Simulation summary

Q: What does r2SCAN with HSE06 band edges give for the Si self-interstitial in 4H-SiC (growth conditions giving the lowest defect formation energy) (remark: further charges may be stable)?
A: The formation energy with Fermi level in mid gap is 8.07 eV.

Task: estimate the r2SCAN+rVV10 with HSE06 band edges result for a Se-on-Si antisite in SnSiSe3 (No. 14) (growth conditions giving the lowest defect formation energy) (remark: further charges may be stable).
Answer: formation energy with Fermi level in mid gap 2.18 eV

Q: What does r2SCAN with HSE06 band edges give for H in an interstitial position in BaAl4S7 (No. 31) (growth conditions giving the lowest defect formation energy)?
A: The formation energy with Fermi level in mid gap is 1.42 eV.

Task: estimate the r2SCAN with HSE06 band edges result for La incorporated on the Hf sublattice in polar orthorhombic HfO2 (No. 29) (growth conditions giving the lowest defect formation energy).
Answer: formation energy with Fermi level in mid gap 0.75 eV

Q: What does r2SCAN+rVV10 with HSE06 band edges give for a Si vacancy in GeSiS3 (No. 14) (growth conditions giving the lowest defect formation energy) (remark: further charges may be stable)?
A: The formation energy with Fermi level in mid gap is 1.64 eV.

Q: What does r2SCAN with HSE06 band edges give for La on Ca's site in Ca4LaO(BO3)3 (Cm) (site 4b at 0.13 0.32 0.34, in the growth that favours it most) (remark: further charges may be stable)?
A: The formation energy with Fermi level in mid gap is -0.66 eV.

Task: estimate the r2SCAN with HSE06 band edges result for Hf vacancy in CaBi2HfO6 (R3) (in the growth that favours it most).
Answer: formation energy with Fermi level in mid gap 0.92 eV

Q: What does r2SCAN+rVV10 with HSE06 band edges give for an I vacancy in vacancy-ordered double perovskite Cs2TeI6 (in equilibrium with the host's decomposition products)?
A: The formation energy with Fermi level in mid gap is 0.74 eV.

Q: What does r2SCAN+rVV10 with HSE06 band edges give for Co on Sn's site in SnTe (Pnma) (in the growth that favours it most)?
A: The formation energy with Fermi level in mid gap is 1.43 eV.

Q: What does r2SCAN+rVV10 with HSE06 band edges give for O incorporated on the Cl sublattice in Cs2GeCl6 (No. 225) (growth conditions giving the lowest defect formation energy)?
A: The formation energy with Fermi level in mid gap is 2.45 eV.

Q: What does r2SCAN+rVV10 with HSE06 band edges give for H in an interstitial position in NaCl-type BaTe (growth conditions giving the lowest defect formation energy)?
A: The formation energy with Fermi level in mid gap is 1.95 eV.

Task: estimate the r2SCAN+rVV10 with HSE06 band edges result for N incorporated on the Se sublattice in Mg2P2Se6 (No. 148) (growth conditions giving the lowest defect formation energy).
Answer: formation energy with Fermi level in mid gap 1.60 eV